[rev-vdW-DF2 with HSE06 band edges] polar orthorhombic zirconium dioxide, scandium on the zirconium site, using elemental reference phases for the atomic chemical potentials (remark: not checked against measurements): formation energy ΔEf with the Fermi level at the center of the bandgap = 0.59 eV, preferred defect charge q with the electron chemical potential at mid-gap = -1 e
[rev-vdW-DF2] otherwise H-terminated Ge(110), band of the antisymmetric Si-H stretch of SiH3 bonded to Ge (2 modes per cell) at the reacting site after the step SiH4(g) → SiH3* + H* (at two bonded surface atoms (bare Ge and bare Ge)), lateral cell size 1.4 nm² (remark: the product may have lower forms): avg. bond length (stretching bonds) = 1.494 Å
[r2SCAN+rVV10] zinc blende Ga₀.₇₅Sc₀.₂₅N doped with 2.08% Lu on the cation sites, fully relaxed Ga₃₅Sc₁₂LuN₄₈ supercell, one special quasi-random structure: effective CN of Ga = 4.0, average first-shell bond length of Ga = 1.960 Å, effective CN of Sc = 4.0, average first-shell bond length of Sc = 2.069 Å, effective CN of Lu = 4.0, average first-shell bond length of Lu = 2.138 Å
[ωB97X-D3(BJ)] reactant complex of the gas-phase reaction MoO2Br2 + SiH(OSiH3)3 → MoO2(Si(OSiH3)3)Br + HBr, singlet; second reactant: a molecular model of a hydride; surface modeled: silica: r_H–Br (bond formed during the reaction) = 4.17 Å, H-Br MBO (bond formed on reaction) = 0.00